Computed values

Task: estimate the r²SCAN+rVV10 result for rhombohedral CuMo₃S₁₄TaW₃ (space group R3).
Answer: bulk modulus K 69 GPa

Task: estimate the r2SCAN result for rhombohedral Mg₁₅O₄₈RuTi₁₆ (space group R3).
Answer: bulk modulus K 176 GPa

Q: What does r2SCAN give for cubic Ga₇Pd₃ (space group Im3̄m)?
A: The bulk modulus K is 108 GPa.

Q: What does r²SCAN+rVV10 give for monoclinic ScTe₄Zr (space group P2/m)?
A: The bulk modulus K is 30 GPa.

Task: estimate the r2SCAN result for orthorhombic O₁₄P₅Sc (space group Pnma).
Answer: bulk modulus K 64 GPa

Q: What does r²SCAN+rVV10 give for orthorhombic AlAs₂CsLi₄S (space group Ibam)?
A: The bulk modulus K is 34 GPa.

Q: What does r2SCAN give for monoclinic As₄SiSnSr₂ (space group C2/c)?
A: The bulk modulus K is 45 GPa.

Q: What does r2SCAN give for tetragonal O₆OsTl₂ (space group P4₂/mnm)?
A: The bulk modulus K is 121 GPa.

Task: estimate the r2SCAN result for monoclinic C₃₂Ti₃₁Tm (space group C2/m).
Answer: bulk modulus K 257 GPa

Q: What does r2SCAN give for ordered spinel Li₂MgMn₃O₈?
A: The bulk modulus K is 135 GPa.

Q: What does r2SCAN give for orthorhombic NaNiO₄V (space group Imma)?
A: The bulk modulus K is 137 GPa.

Q: What does r²SCAN+rVV10 give for triclinic EuPd₁₅Se₃₂ (space group P1)?
A: The bulk modulus K is 40 GPa.

Q: What does r2SCAN give for chalcopyrite In₀.₅Al₀.₅As (space group I4̄2d)?
A: The bulk modulus K is 67 GPa.

Task: estimate the PBEsol result for orthorhombic NV₂Zn (space group Cmcm).
Answer: bulk modulus K 195 GPa

Task: estimate the r2SCAN result for orthorhombic Al₂CuRh (space group Cmme).
Answer: bulk modulus K 174 GPa

Task: estimate the r2SCAN result for SnGe15Si8 (space group P-42m).
Answer: bulk modulus K 78 GPa

Task: estimate the r²SCAN+rVV10 result for trigonal Ga₂Mn₂Se₅ (space group P3̄m1).
Answer: bulk modulus K 42 GPa

Task: estimate the r2SCAN result for tetragonal F₂MgSe₂Sr₂ (space group I4/mmm).
Answer: bulk modulus K 52 GPa

Q: What does r2SCAN give for rhombohedral IrO₁₂Sc₆ (space group R3̄)?
A: The bulk modulus K is 178 GPa.

Q: What does r²SCAN+rVV10 give for orthorhombic BeTe₄Y₂ (space group Pnma)?
A: The bulk modulus K is 46 GPa.

Q: What does r²SCAN+rVV10 give for tetragonal P₂Ru₂Sn (space group I4/mmm)?
A: The bulk modulus K is 167 GPa.

Task: estimate the PBEsol result for Zr4SnC3 (space group P63/mmc).
Answer: bulk modulus K 174 GPa

Task: estimate the r2SCAN result for orthorhombic Al₃CoGa₂Zr (space group Cmmm).
Answer: bulk modulus K 121 GPa

Q: What does r2SCAN give for schafarzikite-type zinc antimonite?
A: The bulk modulus K is 54 GPa.